Calculated properties

PBEsol on r2SCAN geometries predicts that Ni migration by the vacancy mechanism in TiSi2 (space group Fddd) (on Ti's site, paired with a vacancy of Ti, axes a < b < c) (remark: not checked against measurements) has a binding energy of the solute–vacancy pair (positive values mean binding) of 0.46 eV. rev-vdW-DF2 gives CH₃C(O)CHC(CH)O on Si-terminated CoSi₂(111) (remark: this method missed its lab check) a formation energy referenced to gas-phase CH₄, H₂O and H₂ of 4.66 eV. PBE0-D3(BJ)//ωB97X-D3(BJ) gives formation of the CF₃⁺ fragment ion via e⁻ + P(CF₃) → P + CF₃⁺ + 2e⁻ in the gas phase (remark: not checked against measurements) a thermochemical threshold Eth(0 K) of 11.69 eV. r2SCAN+rVV10 predicts that the etch step (*Si)SiF3 + HF(g) → *SiH + SiF4(g) (HF breaking the last Si-Si back bond; once the site has reacted with 2 F2) on F-Si(110) surface with each top Si atom singly terminated (computational cell spanning 1.25 nm² in the surface plane) (remark: its k-points omit Γ, so the gap may be too wide; may include the relief of strain in an etched pit) has a theoretical thin-slab band gap including surface states after the reaction step and removal of any gaseous product of 2.01 eV. DD-r2SCAN gives a Ru dopant on a Zr site in m-ZrO₂ (total magnetization (μB): 1 for q = -1, 0 for q = -2) a (-/2-) defect level above the top of the valence band of 4.43 eV and a (-/2-) defect level below the bottom of the conduction band of 1.58 eV. r2SCAN-D4//rev-vdW-DF2 gives solid Y(C5HMe4)3 (C5HMe4 has SMILES Cc1c(C)c(C)[cH-]c1C) (R3̄ molecular crystal with 2 formula units in the primitive unit cell) (remark: the same calculation in rev-vdW-DF2 missed its lab check on differences between like compounds; melting and decomposition are ignored; this method overstates metal-organics' vapor pressures, on average over tenfold) a vapour pressure at 25 °C expressed as log₁₀(p/Pa) of -5.2, a vapour pressure at 200 °C expressed as log₁₀(p/Pa) of 3.0, a vapour pressure at 250 °C expressed as log₁₀(p/Pa) of 4.4, a vapour pressure at 300 °C expressed as log₁₀(p/Pa) of 5.4 and a T_sub at a vapor pressure of 1 Torr of 444 K. HSE06 on r2SCAN+rVV10 geometries gives orthorhombic antipolar ZrO₂ (space group No. 61, Pbca) containing barium on 3.12% of its cation sites and charge-balancing oxygen vacancies on 1.56% of its O sites (Zr₃₁BaO₆₃ SQS supercell, one configuration, matched to the polar phase's (111) plane at +1% biaxial strain, own lowest-energy orientation) (remark: not checked against measurements) an E_HOMO − E_HOMO(polar Pca2_1 film), anion-aligned of -0.07 eV and a conduction band edge relative to that of the polar Pca21 film, with levels aligned at the anions of -0.07 eV. RPBE + harmonic transition-state theory on rescaled r2SCAN geometries and vibrations gives an excess nitrogen atom in a-W₂N (mean of per-cell values, not corrected for tunneling) (remark: not checked against measurements; the glass itself settled at a site, which makes this unsure; the glass itself settled at a saddle, which makes this unsure; leaves out a cell with no converged saddle; exchange with the host's own atoms wasn't searched, and may be easier; for H in metallic glasses such barriers are mostly above the measured ones; a learned potential made the glass; may be off by several orders of magnitude) a base-10 logarithm of the diffusivity in m²/s at 25 °C of -47.1, a base-10 logarithm of the diffusivity in m²/s at 100 °C of -39.0 and a base-10 logarithm of the diffusivity in m²/s at 400 °C of -24.5. PBEsol on r2SCAN+rVV10 geometries gives a slab model of the tetragonal Hf₀.₅Zr₀.₅O₂ (112) surface (P42/nmc, free-standing, 8 cation layers) (indexed with a = 3.6 Å, b = 3.6 Å, c = 5.2 Å, alternating Hf/Zr layers, coverage of 1 H₂O per 37 Å² surface cell on each side) (remark: the same calculation in r2SCAN+rVV10 missed its lab check; it may have no barrier to the lower form; only metastable) a specific surface energy (mean of both faces, relative to the crystal and free H2O at 0 K) of 0.6 J/m^2. RPBE gives substitutional Si in diamond-cubic Ge (at the measured lattice, charge 0, Td symmetry, local vibrational mode: the only one, 3-fold degenerate) a harmonic frequency calculated in the 64-atom host supercell with one k-point of 388 cm⁻¹. transition-state theory on rev-vdW-DF2//r2SCAN+rVV10 gives the reaction Hf(NMe2)4 → C8H23HfN4* + H* (by C-H scission; Hf(NMe2)4 = tetrakis(dimethylamido)hafnium) at a full inhibitor layer of hexafluoroacetylacetone (enol) (bound by Hhfac → C5HO2F6* + ½ H2; 2.5 per nm²) on bare Ru(0001) (1.57 nm² cell, gas at 10 Pa) (remark: not checked against measurements; a product has no bond to the surface, and might desorb; assumes that the H is carried off; the inhibitors move aside, over an unknown barrier; with estimated vibrations) a log10 of the net rate per site in s⁻¹ at 150 °C, for this reaction in the absence of competing ones of -7.3, a log10 of the net rate per site in s⁻¹ at 250 °C, for this reaction in the absence of competing ones of -7.2 and a log10 of the net rate per site in s⁻¹ at 350 °C, for this reaction in the absence of competing ones of -7.1. optB86b-vdW predicts that an antiparallel bilayer of HfS2 on ZrS2 in AbC CbA stacking (stacking written from the bottom layer up, anion sites capitalized, lattice mismatch fully accommodated by strain) (remark: not checked against measurements) has a potential step (top vacuum minus bottom vacuum) of 40.5 mV. PBEsol ΔSCF on r2SCAN+rVV10 geometries predicts that a surface Hf atom (bonded to 6 O, and to 2 C of the adsorbate; 1.1 Å below the adsorbate-free surface's top heavy atom) beside intact adsorbed C2H4 on bare, unpassivated (1̄11) surface of the monoclinic polymorph of HfO₂ (0.76 nm⁻² coverage) (remark: its lab check passed, but had no case like this; less sure for a transition metal in a compound) has a Hf 4f7/2 relative binding energy (substrate line set to zero) of 0.30 eV. PBEsol with spin-orbit coupling gives 1L-SnSe in the SnS-type phase (εxx = εyy = -4%, geometry optimized from a polar structure) (remark: not checked against measurements; it has no polar well) a theoretical electronic band gap of 0.9 eV. transition-state theory on ωB97M-V//r2SCAN+rVV10 predicts that MoO2Cl2 adsorbed on a-InGaZnO₄ with a surface OH coverage of 6.9 per nm² (cell footprint 1.16 nm², gas pressure set to 10 Pa) (remark: not checked against measurements; one patch of a glass that a learned potential made; the adsorbed molecule has a nearly broken bond; the slab has a lower form) has a log10 of the equilibrium fractional coverage by the intact molecule at 250 °C, ignoring reactions of 0.0. PBE0-D3(BJ)//ωB97X-D3(BJ) gives the loss of GeH₃ from Zn(GeH₃)Cl to give ZnCl in the gas phase (remark: not checked against measurements) an energy required to break the bond at T = 0 K of 2.92 eV.